We ran r2SCAN on HSE06 geometries on Ga on Al's site next to Li on Al's site in wurtzite AlN (P63mc) (charge -1, spin 1/2, about Cs symmetry, nucleus: Al with 4 N at 1.87 to 1.91 Å, 1.88 Å from the atom with the most spin, mean of 2 alike) and found that its ²⁷Al nuclear quadrupole coupling constant (NQCC) is 5.23 MHz and its integrated spin magnetization in the atom's Voronoi volume is -0.004 electrons.
When the H_i-La_Al associate in alpha-alumina (charge 0, spin 1/2, about C1 symmetry, nucleus: Al with 6 O at 1.86 to 1.98 Å and 1 H at 1.90 Å, 1.9 Å from the atom with the most spin) is calculated with r2SCAN on HSE06 geometries (remark: this charge is never the stable one), the ²⁷Al nuclear quadrupole coupling constant (NQCC) is 2.15 MHz and the integrated spin magnetization in the atom's Voronoi volume is 0.002 electrons.